Simulation summary

CoCu₄Al₂ in R-3m, Fe_Cu (next to 12 Cu), 25% Fe doping | LDA | density of states within about 0.4 eV of the Fermi level 0.731 states/eV per atom | spin polarisation near the Fermi level -26.85 % | net spin moment of the cell 2.952 μB | largest spin moment on one atom 2.582 μB
IrPt2Zn in Cmmm, neutral Pt vacancy, 32-atom cell | r2SCAN | density of states within about 0.4 eV of the Fermi level 0.707 states/eV per atom
Ta₄IrCo in P4/mcc, neutral V_Ta, 24-atom simulation cell | PBEsol | density of states within about 0.4 eV of the Fermi level 0.924 states/eV per atom
ScVAu₄ in P4/mmm | HSE06 | density of states within about 0.4 eV of the Fermi level 0.324 states/eV per atom | spin polarisation near the Fermi level 2.91 % | largest spin moment on one atom 2.451 μB
CaFeO2Cl in C2/m, neutral Fe vacancy, 30-atom cell | PBEsol (remark: not the ground state; doubtful: the moment doesn't fit the electron count, so bands are partly filled on this k-mesh) | density of states within about 0.4 eV of the Fermi level 0.335 states/eV per atom | spin polarisation near the Fermi level -28.68 % | net spin moment of the cell 18.91 μB | largest spin moment on one atom 2.919 μB
Pt₂BiTe₃ in P-3m1 | HISS | density of states within about 0.4 eV of the Fermi level 0.289 states/eV per atom
Ba3Ga2Si2 in Immm, neutral Ga vacancy, 35-atom cell | HSE06 | density of states within about 0.4 eV of the Fermi level 0.353 states/eV per atom
MnCoO₄ in C2/m, Cr_Mn, 1/6 substitution | rVV10 (remark: doubtful) | density of states within about 0.4 eV of the Fermi level 0.530 states/eV per atom | spin polarisation near the Fermi level 73.66 % | net spin moment of the cell 11.01 μB | largest spin moment on one atom 2.495 μB